Computed values

Calculations on the Ag_In defect in IGZO [R3m] with HSE06 yield a (+2/+1) double donor level above the valence band of 0.24 eV, a (+2/+1) double donor level below the conduction band of 2.79 eV, a (+1/0) donor level above the valence band of 0.74 eV, a (+1/0) donor level below the conduction band of 2.29 eV, a (0/-1) acceptor level above the valence band of 1.80 eV and a (0/-1) acceptor level below the conduction band of 1.23 eV.
With HSE06, we obtain for the As2BaNi2O8(01-12) surface [R-3] (O termination above Ni, from the bulk band edges) an electron affinity (EA) of 2.76 eV.